Relaxed structures from a DFT study of interstitial Na at the 90° Shockley partial in C (Fd-3m)

They can include metastable forms and reference structures, such as a clean host or a free molecule. Learned potentials proposed many of the starting structures, and made any amorphous part.

The defect in the dipole's cell (C576Na, net moment 1 μB), relaxed in r2SCAN:
577
Lattice="12.3639 -12.4029 0.0097 13.8274 12.4029 -0.0127 0 0 10.0687" pbc="T T T"
C 12.948 -10.567 0.013
C 14.353 -10.036 0.015
C 9.942 -8.51 0.006
C 14.289 -8.491 0.011
C 11.383 -7.984 0.008
C 15.709 -7.96 0.008
C 6.924 -6.471 0.012
C 11.352 -6.433 0.008
C 15.692 -6.435 0.007
C 12.806 -5.922 0.008
C 12.82 -4.378 0.007
C 17.142 -4.412 0.006
C 5.404 -3.853 0.003
C 14.281 -3.875 0.005
C 18.589 -3.927 0.018
C 9.899 -3.841 0.005
C 18.615 -2.403 0.026
C 22.829 -2.421 -0.001
C 9.957 -2.288 0.007
C 14.343 -2.333 0.002
C 2.367 -1.817 0.016
C 11.472 -1.79 0.005
C 2.207 -0.248 0.032
C 11.621 -0.244 0.015
C 0.725 0.264 0.015
C 4.986 0.315 0.046
C 13.102 0.259 0
C 13.239 1.806 0.002
C 22.451 1.798 0
C 4.84 1.892 0.007
C 8.996 1.931 0.018
C 14.721 2.312 -0.005
C 10.427 2.378 0.006
C 19.251 3.807 0.013
C 10.483 3.904 0.005
C 14.805 3.859 -0.001
C 20.77 4.34 0.008
C 11.929 4.397 0.002
C 16.29 4.363 -0.001
C 7.639 5.95 -0.001
C 11.954 5.929 0.003
C 16.315 5.92 -0.001
C 9.079 6.441 0.013
C 13.4 6.441 0
C 17.787 6.44 0.001
C 9.075 7.952 0.026
C 13.385 7.982 -0.001
C 17.769 8.006 -0.003
C 10.503 8.464 -0.002
C 14.824 8.504 -0.002
C 14.764 10.051 -0.002
C 11.863 10.543 -0.008
C 20.061 -1.931 0.113
C 8.773 0.448 0.174
C 20.338 -0.447 0.38
C 7.274 0.458 0.843
C 21.953 -0.457 1.083
C 6.948 1.945 1.139
C 7.664 -3.817 1.234
C 7.674 -2.235 1.203
C 9.261 -1.741 1.249
C 17.992 -0.378 1.219
C 15.268 0.237 1.237
C 24.775 0.247 1.247
C 15.418 1.783 1.25
C 16.926 2.274 1.247
C 21.819 2.35 1.237
C 8.327 2.477 1.249
C 5.486 4.46 1.231
C 10.801 -10.58 1.264
C 12.21 -10.048 1.27
C 12.128 -8.498 1.269
C 16.432 -8.469 1.262
C 9.19 -7.983 1.268
C 13.558 -7.979 1.269
C 9.155 -6.431 1.265
C 13.532 -6.438 1.267
C 17.844 -6.438 1.255
C 19.286 -5.954 1.266
C 6.182 -5.948 1.269
C 10.618 -5.911 1.268
C 14.973 -5.926 1.266
C 19.288 -4.454 1.277
C 6.172 -4.354 1.259
C 10.625 -4.359 1.266
C 14.986 -4.396 1.264
C 20.718 -3.959 1.316
C 12.104 -3.856 1.267
C 16.431 -3.903 1.263
C 16.477 -2.376 1.259
C 3.135 -2.324 1.275
C 12.167 -2.312 1.267
C 17.91 -1.908 1.264
C 22.122 -1.943 1.258
C 4.594 -1.764 1.283
C 13.651 -1.809 1.262
C 13.781 -0.265 1.254
C 4.443 -0.201 1.344
C 9.513 -0.19 1.311
C 2.902 0.291 1.305
C 10.967 0.282 1.282
C 19.486 1.638 1.265
C 11.095 1.833 1.268
C 2.726 1.855 1.269
C 12.556 2.33 1.264
C 4.11 2.403 1.26
C 17.012 3.833 1.255
C 21.565 3.839 1.255
C 12.63 3.873 1.262
C 8.347 3.962 1.258
C 18.517 4.337 1.266
C 9.784 4.429 1.263
C 14.095 4.379 1.259
C 9.799 5.94 1.268
C 14.123 5.925 1.259
C 18.53 5.919 1.261
C 11.236 6.443 1.262
C 15.584 6.44 1.258
C 11.226 7.969 1.261
C 15.568 7.993 1.258
C 12.653 8.492 1.257
C 17.023 8.524 1.258
C 12.6 10.031 1.252
C 14.013 10.565 1.255
C 13.875 12.137 1.253
C 20.711 -2.458 1.352
C 19.35 0.123 1.378
C 7.371 -0.159 2.316
Na 20.894 0.864 2.25
C 6.21 2.471 2.436
C 12.95 -10.567 2.534
C 10.075 -10.053 2.546
C 14.354 -10.034 2.536
C 9.951 -8.501 2.531
C 14.289 -8.493 2.53
C 11.388 -7.979 2.531
C 15.708 -7.968 2.525
C 6.923 -6.476 2.525
C 11.355 -6.431 2.527
C 15.69 -6.443 2.524
C 8.4 -5.924 2.52
C 12.807 -5.921 2.527
C 17.124 -5.94 2.519
C 12.821 -4.379 2.525
C 17.131 -4.432 2.523
C 8.398 -4.341 2.512
C 18.569 -3.967 2.528
C 14.28 -3.875 2.524
C 5.435 -3.824 2.523
C 9.893 -3.835 2.526
C 18.573 -2.487 2.539
C 22.834 -2.403 2.528
C 9.941 -2.278 2.53
C 14.341 -2.335 2.521
C 5.394 -2.224 2.515
C 2.359 -1.819 2.529
C 11.466 -1.786 2.531
C 15.797 -1.843 2.518
C 7.021 -1.701 2.451
C 15.908 -0.293 2.506
C 24.099 -0.303 2.496
C 2.201 -0.248 2.54
C 11.614 -0.243 2.546
C 17.347 0.17 2.479
C 22.655 0.182 2.475
C 0.729 0.264 2.524
C 13.106 0.26 2.53
C 13.243 1.806 2.523
C 22.522 1.839 2.498
C 4.815 1.942 2.526
C 8.965 1.88 2.517
C 19.114 2.226 2.55
C 14.727 2.311 2.518
C 10.412 2.355 2.524
C 19.243 3.799 2.533
C 10.475 3.894 2.521
C 14.807 3.858 2.517
C 6.206 3.968 2.473
C 20.771 4.327 2.515
C 11.926 4.391 2.52
C 16.293 4.363 2.517
C 7.634 4.457 2.509
C 11.951 5.925 2.52
C 16.318 5.923 2.516
C 7.64 5.957 2.521
C 9.082 6.442 2.531
C 13.398 6.439 2.518
C 17.795 6.445 2.517
C 9.078 7.949 2.546
C 13.384 7.98 2.517
C 17.78 8.022 2.514
C 10.503 8.471 2.525
C 14.822 8.502 2.516
C 14.761 10.048 2.514
C 11.87 10.539 2.512
C 8.821 0.317 2.553
C 17.58 1.736 2.555
C 19.952 -1.943 2.656
C 5.036 0.444 2.699
C 19.554 -0.486 2.999
C 6.524 0.453 3.376
C 18.103 -0.467 3.621
C 6.853 1.933 3.671
C 10.798 -10.582 3.799
C 12.209 -10.05 3.801
C 12.127 -8.5 3.792
C 16.43 -8.464 3.789
C 9.178 -8.002 3.788
C 13.557 -7.98 3.79
C 9.145 -6.441 3.782
C 13.531 -6.44 3.786
C 17.846 -6.438 3.775
C 6.181 -5.948 3.783
C 10.614 -5.919 3.784
C 14.972 -5.929 3.784
C 19.286 -5.947 3.788
C 6.171 -4.357 3.778
C 10.623 -4.364 3.783
C 14.986 -4.4 3.783
C 19.29 -4.445 3.797
C 20.725 -3.954 3.82
C 12.104 -3.86 3.784
C 16.429 -3.909 3.782
C 7.659 -3.818 3.769
C 16.472 -2.389 3.782
C 3.125 -2.333 3.782
C 12.169 -2.315 3.785
C 7.667 -2.232 3.751
C 17.898 -1.947 3.774
C 22.098 -1.895 3.783
C 4.562 -1.765 3.779
C 13.654 -1.81 3.781
C 9.222 -1.741 3.809
C 13.785 -0.264 3.785
C 21.983 -0.328 3.76
C 4.294 -0.194 3.841
C 15.263 0.238 3.773
C 24.773 0.247 3.769
C 2.852 0.285 3.808
C 10.917 0.289 3.818
C 11.086 1.833 3.788
C 15.411 1.786 3.786
C 2.721 1.858 3.789
C 12.554 2.328 3.781
C 16.912 2.282 3.788
C 21.625 2.313 3.805
C 4.11 2.419 3.788
C 8.291 2.396 3.759
C 17.01 3.838 3.779
C 8.33 3.925 3.767
C 12.629 3.872 3.779
C 21.537 3.851 3.782
C 18.518 4.341 3.785
C 9.774 4.411 3.778
C 14.096 4.379 3.777
C 5.489 4.456 3.753
C 9.793 5.931 3.784
C 14.123 5.924 3.776
C 18.53 5.92 3.778
C 11.235 6.436 3.778
C 15.584 6.438 3.775
C 11.226 7.961 3.778
C 15.566 7.99 3.774
C 12.653 8.49 3.776
C 17.019 8.519 3.773
C 12.602 10.032 3.773
C 14.016 10.565 3.774
C 13.881 12.136 3.77
C 20.713 -2.448 3.856
C 9.366 -0.194 3.858
C 20.104 1.732 3.901
C 20.461 0.158 4.055
C 6.431 -0.179 4.83
C 9.924 -8.52 5.049
C 14.29 -8.491 5.049
C 11.375 -7.99 5.049
C 15.709 -7.96 5.045
C 6.922 -6.466 5.045
C 11.346 -6.438 5.045
C 15.693 -6.435 5.043
C 8.398 -5.928 5.038
C 12.804 -5.924 5.045
C 17.132 -5.929 5.037
C 8.402 -4.351 5.028
C 12.819 -4.38 5.043
C 17.145 -4.411 5.042
C 5.404 -3.853 5.037
C 14.282 -3.874 5.042
C 9.897 -3.843 5.04
C 22.829 -2.421 5.039
C 5.346 -2.296 5.028
C 9.957 -2.289 5.042
C 14.346 -2.331 5.04
C 11.471 -1.79 5.041
C 15.814 -1.838 5.034
C 6.798 -1.726 4.962
C 15.976 -0.294 5.004
C 24.103 -0.287 5.022
C 17.527 0.187 4.965
C 22.651 0.191 4.997
C 13.102 0.259 5.038
C 17.672 1.735 5.01
C 13.239 1.806 5.041
C 22.388 1.766 5.049
C 4.841 1.892 5.042
C 14.722 2.312 5.038
C 23.833 2.332 5.044
C 10.425 2.379 5.04
C 6.212 2.451 4.968
C 19.262 3.816 5.048
C 10.483 3.905 5.039
C 14.806 3.859 5.037
C 6.202 3.957 5.001
C 7.633 4.446 5.024
C 11.928 4.397 5.037
C 16.294 4.364 5.036
C 20.76 4.35 5.039
C 7.639 5.949 5.033
C 11.953 5.929 5.037
C 16.316 5.92 5.035
C 9.08 6.44 5.046
C 13.399 6.441 5.035
C 17.789 6.439 5.036
C 13.385 7.982 5.035
C 17.77 8.005 5.032
C 10.503 8.464 5.034
C 14.824 8.504 5.034
C 14.763 10.051 5.035
C 11.862 10.542 5.028
C 12.948 -10.567 5.057
C 14.354 -10.036 5.056
C 18.592 -3.927 5.055
C 18.623 -2.4 5.065
C 2.367 -1.817 5.052
C 2.208 -0.248 5.071
C 11.62 -0.245 5.051
C 0.725 0.264 5.056
C 4.987 0.315 5.081
C 8.996 1.931 5.052
C 19.244 2.237 5.077
C 9.076 7.949 5.06
C 20.072 -1.939 5.158
C 8.773 0.448 5.208
C 20.403 -0.462 5.468
C 7.274 0.458 5.877
C 21.904 -0.445 6.139
C 7.674 -2.235 6.238
C 6.948 1.945 6.174
C 10.765 -10.585 6.308
C 12.192 -10.05 6.31
C 12.12 -8.503 6.306
C 16.433 -8.469 6.296
C 9.156 -8.026 6.305
C 13.554 -7.98 6.305
C 9.133 -6.451 6.3
C 13.531 -6.439 6.302
C 17.845 -6.438 6.29
C 19.286 -5.955 6.301
C 6.181 -5.942 6.304
C 10.607 -5.926 6.303
C 14.974 -5.925 6.301
C 19.291 -4.456 6.313
C 6.171 -4.351 6.293
C 10.618 -4.366 6.301
C 14.991 -4.391 6.3
C 12.101 -3.861 6.302
C 16.442 -3.894 6.299
C 7.663 -3.816 6.268
C 16.497 -2.358 6.296
C 3.135 -2.324 6.31
C 12.165 -2.314 6.302
C 17.948 -1.883 6.304
C 22.119 -1.943 6.301
C 4.594 -1.764 6.318
C 13.653 -1.81 6.297
C 9.26 -1.741 6.283
C 13.785 -0.265 6.289
C 18.085 -0.323 6.266
C 9.512 -0.19 6.346
C 15.279 0.238 6.273
C 24.751 0.246 6.289
C 2.904 0.291 6.34
C 10.966 0.282 6.317
C 11.093 1.833 6.302
C 15.43 1.782 6.286
C 2.728 1.855 6.305
C 21.546 2.223 6.31
C 12.552 2.33 6.298
C 16.962 2.273 6.287
C 4.112 2.404 6.295
C 8.327 2.477 6.283
C 17.024 3.833 6.292
C 21.498 3.818 6.297
C 12.629 3.873 6.296
C 8.347 3.962 6.293
C 18.525 4.338 6.307
C 9.783 4.428 6.297
C 14.095 4.381 6.294
C 5.487 4.46 6.266
C 9.799 5.939 6.303
C 14.122 5.925 6.294
C 18.532 5.921 6.297
C 11.236 6.443 6.297
C 15.584 6.441 6.293
C 11.225 7.968 6.297
C 15.567 7.993 6.292
C 12.651 8.493 6.293
C 17.023 8.524 6.292
C 12.595 10.034 6.289
C 14.008 10.566 6.291
C 13.866 12.137 6.293
C 20.722 -3.968 6.351
C 20.718 -2.473 6.391
C 4.444 -0.201 6.379
C 19.893 1.698 6.375
C 19.541 0.157 6.511
C 7.371 -0.159 7.351
C 8.397 -4.342 7.545
C 5.394 -2.223 7.549
C 15.808 -1.837 7.549
C 7.021 -1.7 7.485
C 15.929 -0.288 7.533
C 24.047 -0.292 7.522
C 17.388 0.184 7.505
C 22.497 0.202 7.487
C 22.345 1.765 7.544
C 14.725 2.311 7.545
C 23.815 2.323 7.547
C 6.211 2.471 7.47
C 14.808 3.859 7.549
C 6.206 3.967 7.507
C 16.296 4.365 7.549
C 7.634 4.456 7.544
C 16.318 5.924 7.549
C 17.78 8.023 7.549
C 14.821 8.503 7.55
C 14.758 10.049 7.548
C 11.854 10.548 7.546
C 12.947 -10.567 7.564
C 14.353 -10.035 7.567
C 9.917 -8.526 7.562
C 14.289 -8.493 7.562
C 11.372 -7.994 7.561
C 15.709 -7.967 7.559
C 6.921 -6.468 7.562
C 11.345 -6.441 7.56
C 15.691 -6.441 7.558
C 8.395 -5.926 7.555
C 12.803 -5.925 7.56
C 17.126 -5.938 7.552
C 12.819 -4.381 7.558
C 17.136 -4.428 7.557
C 18.575 -3.962 7.562
C 14.282 -3.874 7.557
C 5.435 -3.823 7.558
C 9.891 -3.837 7.56
C 18.59 -2.478 7.572
C 22.827 -2.402 7.566
C 9.94 -2.279 7.564
C 14.345 -2.333 7.553
C 2.358 -1.819 7.563
C 11.464 -1.787 7.565
C 2.2 -0.248 7.573
C 11.613 -0.243 7.578
C 0.725 0.264 7.557
C 8.82 0.318 7.587
C 13.104 0.26 7.561
C 17.635 1.735 7.565
C 13.241 1.806 7.552
C 4.817 1.942 7.56
C 8.964 1.88 7.551
C 19.246 2.233 7.619
C 10.41 2.355 7.558
C 19.26 3.812 7.585
C 10.474 3.894 7.556
C 20.76 4.345 7.561
C 11.925 4.391 7.554
C 11.951 5.925 7.554
C 7.64 5.956 7.555
C 9.082 6.44 7.567
C 13.398 6.439 7.552
C 17.796 6.447 7.552
C 9.079 7.945 7.582
C 13.383 7.981 7.551
C 10.501 8.47 7.561
C 19.971 -1.943 7.684
C 5.037 0.444 7.733
C 19.641 -0.455 7.977
C 6.524 0.453 8.411
C 18.12 -0.453 8.646
C 6.853 1.933 8.705
C 10.781 -10.584 8.808
C 12.2 -10.052 8.814
C 12.123 -8.503 8.818
C 16.431 -8.464 8.822
C 9.172 -8.007 8.82
C 13.555 -7.981 8.819
C 9.143 -6.443 8.815
C 13.53 -6.44 8.818
C 17.846 -6.438 8.809
C 6.181 -5.946 8.82
C 10.612 -5.92 8.817
C 14.972 -5.928 8.816
C 19.286 -5.947 8.822
C 6.171 -4.356 8.814
C 10.622 -4.365 8.816
C 14.987 -4.398 8.816
C 19.291 -4.445 8.831
C 12.104 -3.86 8.816
C 16.432 -3.906 8.814
C 7.659 -3.817 8.804
C 16.479 -2.382 8.811
C 3.125 -2.333 8.815
C 12.169 -2.315 8.817
C 7.667 -2.232 8.785
C 17.912 -1.935 8.8
C 22.091 -1.889 8.818
C 4.562 -1.765 8.813
C 13.654 -1.81 8.812
C 9.222 -1.741 8.843
C 13.784 -0.264 8.811
C 21.948 -0.31 8.782
C 15.26 0.239 8.794
C 24.752 0.247 8.789
C 2.852 0.285 8.841
C 11.085 1.833 8.821
C 15.408 1.787 8.799
C 2.721 1.858 8.82
C 12.553 2.328 8.813
C 16.909 2.282 8.791
C 21.598 2.299 8.838
C 4.11 2.419 8.82
C 8.292 2.396 8.793
C 17.009 3.84 8.808
C 21.533 3.848 8.817
C 8.33 3.925 8.802
C 12.629 3.872 8.812
C 18.518 4.347 8.823
C 9.774 4.41 8.814
C 14.095 4.379 8.809
C 5.489 4.456 8.786
C 9.793 5.93 8.819
C 14.122 5.924 8.809
C 18.529 5.923 8.814
C 11.235 6.435 8.813
C 15.583 6.438 8.809
C 11.225 7.961 8.812
C 15.566 7.99 8.807
C 12.651 8.492 8.809
C 17.019 8.52 8.807
C 12.597 10.035 8.805
C 14.012 10.567 8.805
C 13.872 12.136 8.796
C 20.724 -3.954 8.855
C 20.712 -2.448 8.889
C 4.294 -0.194 8.875
C 9.366 -0.194 8.891
C 10.917 0.289 8.851
C 20.118 1.726 8.9
C 20.486 0.186 9.022
C 6.432 -0.179 9.865
C 6.798 -1.727 9.997
C 15.957 -0.297 10.025
C 24.105 -0.287 10.049
C 17.48 0.179 9.98
C 22.66 0.202 10.014
C 17.615 1.739 10.004
C 6.212 2.451 10.002
C 6.202 3.957 10.036
C 10.046 -10.066 10.058
C 8.402 -5.926 10.072
C 17.131 -5.929 10.07
C 8.403 -4.35 10.061
C 5.346 -2.296 10.063
C 15.806 -1.841 10.062
C 19.156 2.229 10.063
C 7.633 4.446 10.058
